gas-phase dissociative electron attachment e⁻ + SnMe3(NMe2) → SnMe2(NMe2)⁻ + CH3 | PBE0-D3(BJ)//ωB97X-D3(BJ) (remark: not checked against measurements) | thermodynamic energy threshold E_thr at 0 K: 1.11 eV
gas-phase dissociative ionization e⁻ + Mo(PhEt)(CO)3 → Mo(CO)3 + PhEt⁺ + 2 e⁻, PhEt: ethylbenzene | r2SCAN-D4//ωB97X-D3(BJ) (remark: not checked against measurements) | thermodynamic energy threshold E_thr at 0 K: 11.07 eV
dissociative (e,2e) reaction of gas-phase ZnBr₂ leading to neutral ZnBr and the Br⁺ ion | B2GP-PLYP-D3(BJ)//ωB97X-D3(BJ) (remark: not checked against measurements) | thermodynamic energy threshold E_thr at 0 K: 15.44 eV
the gas-phase dissociative electron attachment e⁻ + SbHBr → SbH⁻ + Br | B2GP-PLYP-D3(BJ)//ωB97X-D3(BJ) (remark: not checked against measurements) | thermodynamic energy threshold E_thr at 0 K: 1.44 eV
the gas-phase dissociative electron attachment e⁻ + GaH3(C2H4) → GaH3⁻ + C2H4 | PBE0-D3(BJ)//ωB97X-D3(BJ) (remark: not checked against measurements) | thermodynamic energy threshold E_thr at 0 K: 0.03 eV
dissociative (e,2e) reaction of gas-phase HfCl₃Br leading to neutral HfCl₃ and the Br⁺ ion | CCSD(T)//ωB97X-D3(BJ) (remark: not checked against measurements) | thermodynamic energy threshold E_thr at 0 K: 16.18 eV
dissociative ionization of gaseous P(CF₃)₂ by electron impact to give P(CF₃) + CF₃⁺ + 2 e⁻ | PBE0-D3(BJ)//ωB97X-D3(BJ) (remark: not checked against measurements) | thermodynamic energy threshold E_thr at 0 K: 11.75 eV
gas-phase DI channel e⁻ + SiH₃(NC₄H₈) → 2e⁻ + SiH₂(NC₄H₈)⁺ + H, ligand: pyrrolidino | PBE0-D3(BJ)//ωB97X-D3(BJ) (remark: not checked against measurements) | thermodynamic energy threshold E_thr at 0 K: 9.80 eV
gas-phase dissociative ionization e⁻ + Sn(SMe)4 → Sn(SMe)3 + SMe⁺ + 2 e⁻ | B2GP-PLYP-D3(BJ)//ωB97X-D3(BJ) (remark: not checked against measurements) | thermodynamic energy threshold E_thr at 0 K: 11.94 eV
gas-phase dissociative ionization e⁻ + SnH(NMe2)2 → SnH(NMe2) + NMe2⁺ + 2 e⁻ | r2SCAN-D4//ωB97X-D3(BJ) (remark: not checked against measurements; a ground state's spin is unsure; the ion is taken intact, though it has a lower isomer) | thermodynamic energy threshold E_thr at 0 K: 9.61 eV
dissociative (e,2e) reaction of gas-phase RuO₃F₂ leading to neutral RuO₃F and the F⁺ ion | B2GP-PLYP-D3(BJ)//ωB97X-D3(BJ) (remark: not checked against measurements; the double hybrid and the other functionals disagree) | thermodynamic energy threshold E_thr at 0 K: 18.43 eV
gas-phase ion-pair formation e⁻ + Si(O)MeCl → SiMeCl⁺ + O⁻ + e⁻ | PBE0-D3(BJ)//ωB97X-D3(BJ) (remark: not checked against measurements) | thermodynamic energy threshold E_thr at 0 K: 13.05 eV
gas-phase dissociative electron attachment e⁻ + SnMeCl → SnMe⁻ + Cl | CCSD(T)//ωB97X-D3(BJ) (remark: not checked against measurements) | thermodynamic energy threshold E_thr at 0 K: 3.04 eV
gas-phase DI channel e⁻ + RuO₂H → 2e⁻ + Ru(O)H⁺ + O | r2SCAN-D4//ωB97X-D3(BJ) (remark: not checked against measurements; a ground state's spin is unsure) | thermodynamic energy threshold E_thr at 0 K: 14.66 eV
gas-phase dissociative electron attachment e⁻ + MoO2(acac)2 → MoO2(acac)⁻ + acac, acac: acetylacetonato | ωB97M-V//ωB97X-D3(BJ) (remark: not checked against measurements; a ground state's spin is unsure) | thermodynamic energy threshold E_thr at 0 K: 1.75 eV
gas-phase dissociative ionization e⁻ + Si(nPr)F2 → Si(nPr)F + F⁺ + 2 e⁻ | ωB97M-V//ωB97X-D3(BJ) (remark: not checked against measurements) | thermodynamic energy threshold E_thr at 0 K: 22.46 eV
polar dissociation of an isolated CBrI₃ molecule to CBrI₂⁺ and I⁻ by electron impact | CCSD(T)//ωB97X-D3(BJ) (remark: not checked against measurements) | thermodynamic energy threshold E_thr at 0 K: 6.21 eV
SnI₂⁻ + Cl dissociation channel of electron attachment to an isolated SnClI₂ molecule | ωB97M-V//ωB97X-D3(BJ) (remark: not checked against measurements) | thermodynamic energy threshold E_thr at 0 K: 0.19 eV
gas-phase DI channel e⁻ + GeH₃I → 2e⁻ + GeH₃⁺ + I | ωB97M-V//ωB97X-D3(BJ) (remark: not checked against measurements) | thermodynamic energy threshold E_thr at 0 K: 10.64 eV
the gas-phase dissociative ionization e⁻ + HfCl(NH3) → HfCl + NH3⁺ + 2 e⁻ | ωB97M-V//ωB97X-D3(BJ) (remark: not checked against measurements) | thermodynamic energy threshold E_thr at 0 K: 11.18 eV
fragmentation of an isolated Rh(OH)₃ molecule into Rh(OH)₂⁻ and OH upon electron attachment | PBE0-D3(BJ)//ωB97X-D3(BJ) (remark: not checked against measurements) | thermodynamic energy threshold E_thr at 0 K: 0.81 eV
dissociative (e,2e) reaction of gas-phase ZnHCl leading to neutral ZnCl and the H⁺ ion | r2SCAN-D4//ωB97X-D3(BJ) (remark: not checked against measurements) | thermodynamic energy threshold E_thr at 0 K: 16.94 eV
dipolar dissociation (DD) channel e + SnFI₂ → F⁻ + [SnI₂]⁺ + e (gas phase, rearranged cation) | PBE0-D3(BJ)//ωB97X-D3(BJ) (remark: not checked against measurements) | thermodynamic energy threshold E_thr at 0 K: 8.51 eV
the gas-phase dissociative ionization e⁻ + GaMe2(NEtMe) → GaMe2 + NEtMe⁺ (rearranged) + 2 e⁻ | r2SCAN-D4//ωB97X-D3(BJ) (remark: not checked against measurements) | thermodynamic energy threshold E_thr at 0 K: 8.52 eV